Calculations on the 90° Shockley partial in InAs in F-43m (Burgers vector 1/6⟨112⟩, line along ⟨110⟩, glide plane (111), core structure: glide set, with the double-period reconstruction, dipole array with cores 21 Å apart) with r²SCAN (remark: not checked against measurements) yield a shortest In-As bond (at the As core) of 2.58 Å, a longest In-As bond (at the As core) of 2.77 Å and a As-As bond length (at the As core) of 2.49 Å.